Simulation summary

KUO(PO4) (C2/c) was studied in r²SCAN+U, where its modulus of the U atomic spin moment with SO coupling equals 1.55 μ_B.
Within r²SCAN, FrEuO2 (#194) is found to have a modulus of the Eu atomic spin moment with SO coupling of 6.00 μ_B and a total spin magnetic moment with spin-orbit coupling of 5.97 μB per formula unit.